Simulation summary

* gas-phase reaction NbOCl3 → NbOCl2 + Cl: a collision-limit estimate on CCSD(T)//PBE0-D3(BJ) (remark: not checked against measurements) upper limit of log10 k∞ (k∞ in s⁻¹) at 200 °C -29.5, upper limit of log10 k∞ (k∞ in s⁻¹) at 300 °C -21.3, upper limit of log10 k∞ (k∞ in s⁻¹) at 400 °C -15.5
* gas-phase reaction MgCpCl → MgCp + Cl: a collision-limit estimate on ωB97M-V//PBE0-D3(BJ) (remark: not checked against measurements) upper limit of log10 k∞ (k∞ in s⁻¹) at 200 °C -36.8, upper limit of log10 k∞ (k∞ in s⁻¹) at 300 °C -27.5, upper limit of log10 k∞ (k∞ in s⁻¹) at 400 °C -20.9
* gas-phase reaction SnCl3Br → SnCl3 + Br: a collision-limit estimate on r²SCAN-D4//PBE0-D3(BJ) (remark: not checked against measurements) upper limit of log10 k∞ (k∞ in s⁻¹) at 200 °C -14.8, upper limit of log10 k∞ (k∞ in s⁻¹) at 300 °C -9.3, upper limit of log10 k∞ (k∞ in s⁻¹) at 400 °C -5.4
* gas-phase reaction ZrH(OMe)3 → ZrH(OMe)2 + OMe: a collision-limit estimate on CCSD(T)//PBE0-D3(BJ) (remark: not checked against measurements) upper limit of log10 k∞ (k∞ in s⁻¹) at 200 °C -36.3, upper limit of log10 k∞ (k∞ in s⁻¹) at 300 °C -26.5, upper limit of log10 k∞ (k∞ in s⁻¹) at 400 °C -19.7
* the gas-phase reaction GaMe2(CH2SiMe3) → GaMe2 + CH2SiMe3: a collision-limit estimate on PBE0-D3(BJ) (remark: not checked against measurements) upper limit of log10 k∞ (k∞ in s⁻¹) at 200 °C -15.1, upper limit of log10 k∞ (k∞ in s⁻¹) at 300 °C -9.0, upper limit of log10 k∞ (k∞ in s⁻¹) at 400 °C -4.8
* gas-phase reaction AsH2(hmds) → AsH2 + hmds, hmds: bis(trimethylsilyl)amido: a collision-limit estimate on CCSD(T)//PBE0-D3(BJ) (remark: not checked against measurements) upper limit of log10 k∞ (k∞ in s⁻¹) at 200 °C -12.2, upper limit of log10 k∞ (k∞ in s⁻¹) at 300 °C -6.7, upper limit of log10 k∞ (k∞ in s⁻¹) at 400 °C -2.9
* gas-phase reaction Si(NMe2)3(NEt2) → Si(NMe2)2(NEt2) + NMe2: a collision-limit estimate on ωB97M-V//PBE0-D3(BJ) (remark: not checked against measurements) upper limit of log10 k∞ (k∞ in s⁻¹) at 200 °C -25.4, upper limit of log10 k∞ (k∞ in s⁻¹) at 300 °C -17.3, upper limit of log10 k∞ (k∞ in s⁻¹) at 400 °C -11.7
* the gas-phase reaction TeH(SiH3) → TeH + SiH3: a collision-limit estimate on PBE0-D3(BJ) (remark: not checked against measurements; spin-orbit coupling is treated only roughly) upper limit of log10 k∞ (k∞ in s⁻¹) at 200 °C -11.7, upper limit of log10 k∞ (k∞ in s⁻¹) at 300 °C -6.8, upper limit of log10 k∞ (k∞ in s⁻¹) at 400 °C -3.3
* gas-phase reaction AlMe2(NEtMe) → AlMe2 + NEtMe: a collision-limit estimate on PBE0-D3(BJ) (remark: not checked against measurements) upper limit of log10 k∞ (k∞ in s⁻¹) at 200 °C -21.6, upper limit of log10 k∞ (k∞ in s⁻¹) at 300 °C -14.4, upper limit of log10 k∞ (k∞ in s⁻¹) at 400 °C -9.4
* the gas-phase reaction RhCp(CO)(N2) → RhCp(CO) + N2: a collision-limit estimate on CCSD(T)//PBE0-D3(BJ) (remark: not checked against measurements; a ground state's spin is unsure) upper limit of log10 k∞ (k∞ in s⁻¹) at 200 °C 6.0, upper limit of log10 k∞ (k∞ in s⁻¹) at 300 °C 8.1, upper limit of log10 k∞ (k∞ in s⁻¹) at 400 °C 9.5
* gas-phase reaction Ir(thd)(CO)2 → Ir(thd)(CO) + CO, thd: 2,2,6,6-tetramethyl-3,5-heptanedionato: a collision-limit estimate on CCSD(T)//PBE0-D3(BJ) (remark: not checked against measurements) upper limit of log10 k∞ (k∞ in s⁻¹) at 200 °C -12.8, upper limit of log10 k∞ (k∞ in s⁻¹) at 300 °C -7.3, upper limit of log10 k∞ (k∞ in s⁻¹) at 400 °C -3.5
* the gas-phase reaction [ZnHEt]2 → 2 ZnHEt: a collision-limit estimate on r²SCAN-D4//PBE0-D3(BJ) (remark: not checked against measurements) upper limit of log10 k∞ (k∞ in s⁻¹) at 200 °C 12.4